Calculated properties

formula  space group  case  theory  remark  ionization potential (IP) [eV]  measured
Sb6STe8  C2/m  2D sheet, 1L  PBE+D3(BJ)  -  4.90  -
InAlAsSb  P2221  (110) surface, 13.1 Å film  HSE06@PBE  -  5.17  -
In3AsSb2  I-4m2  (100) surface, 9.2 Å film  HSE03  -  4.89  -
2H-GaSb  -  (10-10) surface plane, thickness t = 15.2 Å  DFT (PBEsol)  -  4.45  GaSb (F-43m): ionisation energy = 4.76 eV
BN  F-43m  (110) surface plane, thickness t = 9.0 Å  DFT-LDA  -  6.88  -
Pb2SSe  P4/mmm  (110) surface plane, thickness t = 12.2 Å  revPBE  -  4.38  -
LiBeAs  P4/nmm  (100) surface plane, thickness t = 11.3 Å  DFT-LDA  -  4.41  -
Sc2TiSiO7  Cm  (010) surface, 4.3 Å film  DFT (PBEsol)  -  5.34  -
Sb2SeTe2  R3m  sheet, 3 layers  DFT-LDA  doubtful  4.53  -
MgZn3O4  R3m  (11-20) surface plane, thickness t = 8.1 Å  PBE+D3(BJ)  -  5.72  -
alpha-Al2O3  -  (0001) surface plane, thickness t = 4.3 Å  DFT (PBEsol)  -  5.59  -
Mg3Br4Cl2  -  sheet  rev-vdW-DF2  -  8.17  -
cubic CdTe  -  (110) surface plane, thickness t = 4.7 Å  PBE0@PBE  -  6.25  ionisation energy = 5.78 eV ((110) face, photothreshold)
CdI2-type HfS2  -  2D sheet, 2 monolayers  DFT-LDA  -  6.37  -
Sb4Se3Te3  C2/m  (010) surface plane, thickness t = 4.1 Å  PBEsol+D3  -  4.79  -
strontianite (SrCO3)  Pnma  (001) surface, 12.7 Å film  PBE+D3  -  4.40  -
ZnZrO3  R3c  (11-20) surface plane, thickness t = 7.9 Å  DFT (PBEsol)  -  6.49  -
beta-Y2Si2O7  C2/m  (110) surface, 10.8 Å film  PBE0@PBE  -  8.03  -
GeSiO4  P21/c  (010) surface plane, thickness t = 8.7 Å  DFT (PBE)  -  8.38  -
Bi3Sb5S6Se6  -  2D sheet  DFT-LDA  doubtful  5.57  -
wurtzite AlN  -  (10-10) surface plane, thickness t = 5.4 Å  DFT (PBEsol)  -  5.77  AlN (P63mc): ionisation energy = 9.5 eV (air-exposed epitaxial film, unchanged after sputter and anneal, synchrotron ARUPS)
LiF  Fm-3m  (110) surface, 4.3 Å film  DFT (PBE)  -  6.85  LiF (Fm-3m): ionisation energy = 12 eV (approximate value, top of F 2p valence band)
BiSb3S3Te3  Cm  2D sheet, 1L  DFT-LDA  doubtful  5.91  -
HfSSe  P3m1  sheet, 2 layers  HSE06 hybrid DFT  doubtful  6.23  -